Simulation summary

tetragonal CuGa4Ir5 in P4/mmm
functional: r2SCAN
PDOS(E_F) of iridium 5d orbitals per eV per atom of Ir: 0.33
PDOS(E_F) of copper 3d orbitals per eV per atom of Cu: 0.31
PDOS(E_F) of gallium 4s orbitals per eV per atom of Ga: 0.040
PDOS(E_F) of gallium 4p orbitals per eV per atom of Ga: 0.067